DFT results

Task: estimate the r2SCAN result for Y substituting for Hf at the (-111) twin boundary in monoclinic HfO2 (substituting on the most open Hf site, charge -1, one solute atom per 1.32 nm²) (remark: not checked against measurements; no finite-size charge correction; the two grains differ in potential).
Answer: segregation energy relative to a substitutional site in bulk HfO2 (negative = favorable segregation) -0.30 eV